{"formula": "tetragonal Pt₂CdZn", "sg": "P4/mmm", "xc": "RPBE + Boltzmann transport with electron-phonon scattering", "remark": "the same calculation in r2SCAN missed its lab check", "electrical resistivity due to phonon scattering at 295 K, current along a [μΩ-cm]": 4.70, "phonon-limited electrical resistivity along c at 295 K [μΩ-cm]": 3.17, "electron-phonon resistivity ρe-ph at 295 K (inverse of the orientationally averaged conductivity) [μΩ-cm]": 4.05, "electron mean free path at 295 K, ρλ/ρph [nm]": 29.7}